Simulation summary

MnCrS4 [P-6m2], 1 + 1 superlattice by rev-vdW-DF2+SOC -> calculated band gap 0.00 eV